[r2SCAN + spin-orbit coupling] tetragonal ZrSiTe (P4/nmm), holes in the valence band (remark: The undoped crystal's own electrons and holes change the coefficient by 10 μV/K or more up to 10²¹ per cm³ at 300 K, up to 10²¹ at 600 K and up to 10²¹ at 900 K, and the second set's often at heavier doping and lower temperature too. Those values, of which some even have their sign reversed, hang on the overlap, and on giving electrons and holes the same relaxation time. r2SCAN can close a real gap. HSE06 gives these bands no gap): S at carrier concentration 1e+18 cm⁻³ and T = 600 K = -8 μV K⁻¹, S at carrier concentration 1e+19 cm⁻³ and T = 600 K = -8 μV K⁻¹, S at carrier concentration 1e+21 cm⁻³ and T = 600 K = -8 μV K⁻¹
[HSE06 + spin-orbit coupling] monoclinic Sr(BrO3)2·H2O (C2/c), holes in the valence band (remark: The holes are so heavy that they may hop rather than move in bands, which the calculation assumes): S at carrier concentration 1e+18 cm⁻³ and T = 600 K = 822 μV K⁻¹, S at carrier concentration 1e+19 cm⁻³ and T = 600 K = 624 μV K⁻¹, S at carrier concentration 1e+20 cm⁻³ and T = 600 K = 425 μV K⁻¹, S at carrier concentration 1e+21 cm⁻³ and T = 600 K = 226 μV K⁻¹
[HSE06 + spin-orbit coupling] tetragonal AgCuCdSnSe4 (I-4), holes in the valence band: S at carrier concentration 1e+18 cm⁻³ and T = 600 K = 585 μV K⁻¹, S at carrier concentration 1e+19 cm⁻³ and T = 600 K = 410 μV K⁻¹, S at carrier concentration 1e+20 cm⁻³ and T = 600 K = 230 μV K⁻¹, S at carrier concentration 1e+21 cm⁻³ and T = 600 K = 101 μV K⁻¹
[HSE06 + spin-orbit coupling] rhombohedral Ga2S3 (R-3m), holes in the valence band: S at carrier concentration 1e+18 cm⁻³ and T = 600 K = 755 μV K⁻¹, S at carrier concentration 1e+19 cm⁻³ and T = 600 K = 557 μV K⁻¹, S at carrier concentration 1e+20 cm⁻³ and T = 600 K = 360 μV K⁻¹, S at carrier concentration 1e+21 cm⁻³ and T = 600 K = 176 μV K⁻¹
[HSE06 + spin-orbit coupling] trigonal CaSb4Te7 (P-3m1), electron transport: S at carrier concentration 1e+18 cm⁻³ and T = 600 K = -104 μV K⁻¹
[HSE06 + spin-orbit coupling] monoclinic Bi3ScSe6 (P21/m), electron transport: S at carrier concentration 1e+21 cm⁻³ and T = 600 K = -12 μV K⁻¹
[HSE06 + spin-orbit coupling] trigonal CuGaTe2 (P3m1), electron transport: S at carrier concentration 1e+18 cm⁻³ and T = 600 K = -32 μV K⁻¹, S at carrier concentration 1e+19 cm⁻³ and T = 600 K = -41 μV K⁻¹, S at carrier concentration 1e+20 cm⁻³ and T = 600 K = -97 μV K⁻¹, S at carrier concentration 1e+21 cm⁻³ and T = 600 K = -81 μV K⁻¹
[HSE06 + spin-orbit coupling] monoclinic CaAuScSe3 (P21/m), holes in the valence band: S at carrier concentration 1e+21 cm⁻³ and T = 600 K = 4 μV K⁻¹
[hybrid DFT (HSE06)] SrGa12O19 (P63/mmc), holes: S at carrier concentration 1e+18 cm⁻³ and T = 600 K = 745 μV K⁻¹, S at carrier concentration 1e+19 cm⁻³ and T = 600 K = 547 μV K⁻¹, S at carrier concentration 1e+20 cm⁻³ and T = 600 K = 351 μV K⁻¹, S at carrier concentration 1e+21 cm⁻³ and T = 600 K = 162 μV K⁻¹
[HSE06 + spin-orbit coupling] BaTl2 (P63/mmc), holes: S at carrier concentration 1e+20 cm⁻³ and T = 600 K = -9 μV K⁻¹
[r2SCAN + spin-orbit coupling] Sr2SnS3F2 (Pnma), electrons: S at carrier concentration 1e+18 cm⁻³ and T = 600 K = -574 μV K⁻¹, S at carrier concentration 1e+19 cm⁻³ and T = 600 K = -377 μV K⁻¹, S at carrier concentration 1e+20 cm⁻³ and T = 600 K = -193 μV K⁻¹, S at carrier concentration 1e+21 cm⁻³ and T = 600 K = -59 μV K⁻¹
[HSE06 + spin-orbit coupling] BaGa2O4 (P6322), holes (remark: The holes are so heavy that they may hop rather than move in bands, which the calculation assumes): S at carrier concentration 1e+18 cm⁻³ and T = 600 K = 887 μV K⁻¹, S at carrier concentration 1e+19 cm⁻³ and T = 600 K = 689 μV K⁻¹, S at carrier concentration 1e+20 cm⁻³ and T = 600 K = 490 μV K⁻¹, S at carrier concentration 1e+21 cm⁻³ and T = 600 K = 293 μV K⁻¹
[r2SCAN + spin-orbit coupling] trigonal AuAsTeO6 (P-31c), electron transport (remark: The undoped crystal's own electrons and holes change the coefficient by 10 μV/K or more up to 10²⁰ per cm³ at 300 K, up to 10²⁰ at 600 K and up to 10²⁰ at 900 K, and the second set's often at heavier doping and lower temperature too. Those values, of which some even have their sign reversed, hang on the overlap, and on giving electrons and holes the same relaxation time. r2SCAN can close a real gap): S at carrier concentration 1e+18 cm⁻³ and T = 600 K = 10 μV K⁻¹, S at carrier concentration 1e+19 cm⁻³ and T = 600 K = 10 μV K⁻¹, S at carrier concentration 1e+20 cm⁻³ and T = 600 K = 2 μV K⁻¹
[r2SCAN + spin-orbit coupling] rhombohedral Pb5I2F8 (R3m), holes in the valence band: S at carrier concentration 1e+18 cm⁻³ and T = 600 K = 557 μV K⁻¹, S at carrier concentration 1e+19 cm⁻³ and T = 600 K = 360 μV K⁻¹, S at carrier concentration 1e+20 cm⁻³ and T = 600 K = 169 μV K⁻¹, S at carrier concentration 1e+21 cm⁻³ and T = 600 K = 84 μV K⁻¹
[HSE06 + spin-orbit coupling] orthorhombic Li4GeO4 (Cmcm), holes in the valence band: S at carrier concentration 1e+18 cm⁻³ and T = 600 K = 814 μV K⁻¹, S at carrier concentration 1e+19 cm⁻³ and T = 600 K = 616 μV K⁻¹, S at carrier concentration 1e+20 cm⁻³ and T = 600 K = 420 μV K⁻¹, S at carrier concentration 1e+21 cm⁻³ and T = 600 K = 238 μV K⁻¹
[HSE06 + spin-orbit coupling] orthorhombic MnAlSi (Pnma), holes in the valence band: S at carrier concentration 1e+18 cm⁻³ and T = 600 K = 717 μV K⁻¹, S at carrier concentration 1e+19 cm⁻³ and T = 600 K = 519 μV K⁻¹, S at carrier concentration 1e+20 cm⁻³ and T = 600 K = 324 μV K⁻¹, S at carrier concentration 1e+21 cm⁻³ and T = 600 K = 150 μV K⁻¹
[HSE06 + spin-orbit coupling] rhombohedral LuBiO3 (R3c), holes in the valence band: S at carrier concentration 1e+18 cm⁻³ and T = 600 K = 828 μV K⁻¹, S at carrier concentration 1e+19 cm⁻³ and T = 600 K = 629 μV K⁻¹, S at carrier concentration 1e+20 cm⁻³ and T = 600 K = 431 μV K⁻¹, S at carrier concentration 1e+21 cm⁻³ and T = 600 K = 235 μV K⁻¹
[HSE06 + spin-orbit coupling] cubic SrPd3O4 (Pm-3n), electron transport: S at carrier concentration 1e+18 cm⁻³ and T = 600 K = -115 μV K⁻¹, S at carrier concentration 1e+19 cm⁻³ and T = 600 K = -212 μV K⁻¹, S at carrier concentration 1e+20 cm⁻³ and T = 600 K = -120 μV K⁻¹
[HSE06 + spin-orbit coupling] orthorhombic MgZnSnO4 (Imma), holes in the valence band: S at carrier concentration 1e+18 cm⁻³ and T = 600 K = 828 μV K⁻¹, S at carrier concentration 1e+19 cm⁻³ and T = 600 K = 629 μV K⁻¹, S at carrier concentration 1e+20 cm⁻³ and T = 600 K = 432 μV K⁻¹, S at carrier concentration 1e+21 cm⁻³ and T = 600 K = 241 μV K⁻¹
[HSE06 + spin-orbit coupling] monoclinic CdC4N2H4Cl2 (C2/m), holes in the valence band: S at carrier concentration 1e+18 cm⁻³ and T = 600 K = 741 μV K⁻¹, S at carrier concentration 1e+19 cm⁻³ and T = 600 K = 543 μV K⁻¹, S at carrier concentration 1e+20 cm⁻³ and T = 600 K = 346 μV K⁻¹, S at carrier concentration 1e+21 cm⁻³ and T = 600 K = 158 μV K⁻¹
[HSE06 + spin-orbit coupling] monoclinic YAs3O9 (Cc), electron transport: S at carrier concentration 1e+21 cm⁻³ and T = 600 K = -33 μV K⁻¹
[HSE06 + spin-orbit coupling] LiMgPdSn-type TiFeCoAl, holes in the valence band: S at carrier concentration 1e+18 cm⁻³ and T = 600 K = 644 μV K⁻¹, S at carrier concentration 1e+19 cm⁻³ and T = 600 K = 446 μV K⁻¹, S at carrier concentration 1e+20 cm⁻³ and T = 600 K = 254 μV K⁻¹, S at carrier concentration 1e+21 cm⁻³ and T = 600 K = 102 μV K⁻¹
[HSE06 + spin-orbit coupling] trigonal SrAs2O6 (P-31m), holes in the valence band (remark: The holes are so heavy that they may hop rather than move in bands, which the calculation assumes): S at carrier concentration 1e+18 cm⁻³ and T = 600 K = 887 μV K⁻¹, S at carrier concentration 1e+19 cm⁻³ and T = 600 K = 689 μV K⁻¹, S at carrier concentration 1e+20 cm⁻³ and T = 600 K = 491 μV K⁻¹, S at carrier concentration 1e+21 cm⁻³ and T = 600 K = 292 μV K⁻¹
[HSE06 + spin-orbit coupling] Cs2PbCl6 (Fm-3m), holes: S at carrier concentration 1e+18 cm⁻³ and T = 600 K = 849 μV K⁻¹, S at carrier concentration 1e+19 cm⁻³ and T = 600 K = 651 μV K⁻¹, S at carrier concentration 1e+20 cm⁻³ and T = 600 K = 453 μV K⁻¹, S at carrier concentration 1e+21 cm⁻³ and T = 600 K = 258 μV K⁻¹
[r2SCAN + spin-orbit coupling] trigonal GeAs4Te7 (P-3m1), holes in the valence band (remark: The undoped crystal's own electrons and holes change the coefficient by 10 μV/K or more up to 10¹⁸ per cm³ at 300 K, up to 10¹⁹ at 600 K and up to 10²⁰ at 900 K, and the second set's often at heavier doping and lower temperature too. Those values, of which some even have their sign reversed, hang on the gap, and on giving electrons and holes the same relaxation time. r2SCAN usually makes a gap too narrow): S at carrier concentration 1e+18 cm⁻³ and T = 600 K = 48 μV K⁻¹
[HSE06 + spin-orbit coupling] tetragonal LaTeCl (P4/nmm), holes in the valence band: S at carrier concentration 1e+18 cm⁻³ and T = 600 K = 572 μV K⁻¹, S at carrier concentration 1e+19 cm⁻³ and T = 600 K = 376 μV K⁻¹, S at carrier concentration 1e+20 cm⁻³ and T = 600 K = 193 μV K⁻¹, S at carrier concentration 1e+21 cm⁻³ and T = 600 K = 54 μV K⁻¹
[r2SCAN + spin-orbit coupling] trigonal AgC2N3 (P3121), electron transport: S at carrier concentration 1e+18 cm⁻³ and T = 600 K = -596 μV K⁻¹, S at carrier concentration 1e+19 cm⁻³ and T = 600 K = -398 μV K⁻¹, S at carrier concentration 1e+20 cm⁻³ and T = 600 K = -206 μV K⁻¹, S at carrier concentration 1e+21 cm⁻³ and T = 600 K = -55 μV K⁻¹
[HSE06 + spin-orbit coupling] cubic Cs2MgFe(CN)6 (Fm-3m), electron transport: S at carrier concentration 1e+18 cm⁻³ and T = 600 K = -746 μV K⁻¹, S at carrier concentration 1e+19 cm⁻³ and T = 600 K = -548 μV K⁻¹, S at carrier concentration 1e+20 cm⁻³ and T = 600 K = -352 μV K⁻¹, S at carrier concentration 1e+21 cm⁻³ and T = 600 K = -172 μV K⁻¹
[hybrid DFT (HSE06)] tetragonal Y4Si2O7S3 (I41/amd), electron transport: S at carrier concentration 1e+21 cm⁻³ and T = 600 K = -37 μV K⁻¹
[r2SCAN + spin-orbit coupling] HP-KB3O5, electron transport: S at carrier concentration 1e+21 cm⁻³ and T = 600 K = -39 μV K⁻¹
[r2SCAN + spin-orbit coupling] monoclinic ordered Sc2Te2.5S0.5 (C2/m), electron transport (remark: The undoped crystal's own electrons and holes change the coefficient by 10 μV/K or more up to 10²⁰ per cm³ at 300 K, up to 10²¹ at 600 K and up to 10²¹ at 900 K, and the second set's often at heavier doping and lower temperature too. Those values, of which some even have their sign reversed, hang on the overlap, and on giving electrons and holes the same relaxation time. r2SCAN can close a real gap): S at carrier concentration 1e+18 cm⁻³ and T = 600 K = 4 μV K⁻¹, S at carrier concentration 1e+19 cm⁻³ and T = 600 K = 4 μV K⁻¹, S at carrier concentration 1e+20 cm⁻³ and T = 600 K = 0 μV K⁻¹
[HSE06 + spin-orbit coupling] TaNiTe5 (Cmcm), holes: S at carrier concentration 1e+18 cm⁻³ and T = 600 K = -3 μV K⁻¹, S at carrier concentration 1e+19 cm⁻³ and T = 600 K = -3 μV K⁻¹, S at carrier concentration 1e+20 cm⁻³ and T = 600 K = -3 μV K⁻¹